We ran HSE06 hybrid DFT on As4AuO32Pr7V4 in I-42m (remark: 4f levels left out) and found that its computed Eg is 2.9 eV.